When rutile TiO2 with 1 Ga for Ti and 1 interstitial Li in 8 formula units (lowest arrangement found, stress-free, space group P-1, the ideal rutile cell's axes a ≤ b, single domain at 0 K and fixed strain) is calculated with r2SCAN+rVV10 with PBEsol's Born charges and ε∞ (remark: this method missed its lab check; undoped rutile TiO2 comes out much too soft), the permittivity between fields of ±1 MV/cm (along b) is 134, the polarization induced by 1 MV/cm (along b) is 11.75 μC/cm² and the energy density stored at 1 MV/cm (along b) is 5.10 J/cm³.